First-principles data

With r²SCAN + T-matrix and Boltzmann transport, we obtain for a lithium-on-silicon substitution (LiSi) in beta-SiC (defect charge -1, spin moment 2 μ$_{B}$, concentration 1·10²⁰ cm⁻³, neglecting scattering by free electrons and holes) (remark: this method missed its lab check on dopants that give free carriers; the defect's scattering is probably a little low; leaves out scattering by the defect's spin or reorientation; may not be converged in the phonon mesh; rough, as its electronic state depends on the k-points) a lattice thermal conductivity at 300 K (with only the defect's force-constant change) of 222 W/(m K). With r²SCAN + T-matrix and Boltzmann transport, we obtain for Pd on Mg's site in MgO in Fm-3m (charge +2, no free-carrier scattering) (remark: this method missed its lab check on dopants that give free carriers; the defect's scattering is probably a little low) a lattice thermal conductivity at 300 K (1e17 defects/cm³) of 53.8 W/(m K), a lattice thermal conductivity at 300 K (1e18 defects/cm³) of 53.5 W/(m K), a lattice thermal conductivity at 300 K (1e19 defects/cm³) of 51.5 W/(m K), a lattice thermal conductivity at 300 K (1e20 defects/cm³) of 40.0 W/(m K) and a lattice thermal conductivity at 300 K (1e21 defects/cm³) of 18.6 W/(m K).